Calculated properties

DFT (r2SCAN) run on In2GaTe2Se (No. 156), Ge_Ga, sublattice concentration 1/4 finished: substitution energy = 0.53 eV
DFT (r2SCAN) run on HfZrCN (No. 156), Mo_Hf, sublattice concentration 1/9 finished: substitution energy = 2.25 eV
DFT (LDA) run on AgAuY2O4 (P-6m2), Sn substituting for Y, 1 in 8 (remark: doubtful: it includes the strain energy of another functional's geometry) finished: substitution energy = 6.51 eV
SevenNet-0 (machine-learned potential) run on Ti4CN3 (Pm-3m), S substituting for C, 1 in 4 finished: substitution energy = 0.64 eV
optB88-vdW run on ZrTi2N3 (No. 139), Mo_Zr, sublattice concentration 1/5 (remark: doubtful: it includes the strain energy of another functional's geometry) finished: substitution energy = 2.87 eV
DFT (PBE) run on YSc2Al2N5 (R3m), Zr substituting for Sc (site 2 of 2), 1 in 8 (remark: doubtful) finished: substitution energy = -0.28 eV
DFT (r2SCAN) run on CdInAlO4 (R3m), Hg substituting for In, under +1.5% of biaxial strain in the (0001) plane (on the ordered crystal's own axes), 1 in 4 (remark: doubtful: it includes the strain energy of another functional's geometry) finished: substitution energy = 5.06 eV
SevenNet-l3i5 (machine-learned potential) run on Zr4C3N (R-3m), S substituting for N, 1 in 4 finished: substitution energy = 1.17 eV
SevenNet-0 (machine-learned potential) run on ordered CdSe0.75Te0.25 (No. 8), Br_Se (site 2 of 3), sublattice concentration 1/12 finished: substitution energy = -0.25 eV
PET-OMat-S (machine-learned potential) run on CuInS2 (No. 194), Ge_In, sublattice concentration 1/8 finished: substitution energy = 1.29 eV
DFT (PBE) run on CuAu-ordered GaSb0.5As0.5, Zn_Ga, sublattice concentration 1/16 (remark: doubtful) finished: substitution energy = 0.34 eV
SevenNet-l3i5 (machine-learned potential) run on LaRh3B (Pm-3m), N substituting for B, 1 in 8 finished: substitution energy = 1.35 eV
DFT (PBE) run on PtCuAl3 (No. 156), Pd_Pt, +2% biaxial strain in the (0001) plane, 1/9 doping finished: substitution energy = 0.57 eV
PET-MAD-S 1.6 (machine-learned potential) run on A15 Mo3Ga (Pm-3n), Ge substituting for Ga, 1 in 8 finished: substitution energy = 0.21 eV
WC run on MoN (P63/mmc), O substituting for N, 1 in 16 (remark: doubtful: it includes the strain energy of another functional's geometry) finished: substitution energy = -0.16 eV
DFT (PBE) run on ordered W0.5Mo0.5Al5 (No. 149), Si_Al (site 5 of 5), sublattice concentration 1/30 finished: substitution energy = 0.20 eV
PET-OMAD-S (machine-learned potential) run on LaB6 (Pm-3m), Zr substituting for La, 1 in 4 finished: substitution energy = 1.28 eV
DFT (PBE) run on elpasolite K2NaAlF6, Ca_Na, sublattice concentration 1/4 finished: substitution energy = 1.17 eV
r²SCAN+rVV10 run on ordered Cd0.25Hg0.25Zn0.5S (No. 156), Al_Zn (site 2 of 2), sublattice concentration 1/8 (remark: doubtful: it includes the strain energy of another functional's geometry) finished: substitution energy = 0.55 eV
PET-OMat-S+D3(BJ) (machine-learned potential) run on InAlS3 (No. 161), Br_S, sublattice concentration 1/18 finished: substitution energy = 0.33 eV
DFT (r2SCAN) run on ordered InAs0.5P0.5 (No. 156), Fe_In (next to 1 As and 3 P), sublattice concentration 1/18 finished: substitution energy = 1.47 eV
PET-OMat-S (machine-learned potential) run on Pb3Sn2S5 (No. 12), Sb_S (site 1 of 3), sublattice concentration 1/15 finished: substitution energy = 1.53 eV
DFT (PBE) run on B2 NiAl (No. 221), Ge_Al, sublattice concentration 1/16 (remark: doubtful: it includes the strain energy of another functional's geometry) finished: substitution energy = 1.20 eV
PBE+D3 run on Bi3Se4 (No. 166), Pb_Bi (site 1 of 2), sublattice concentration 1/12 (remark: doubtful: it includes the strain energy of another functional's geometry) finished: substitution energy = -0.96 eV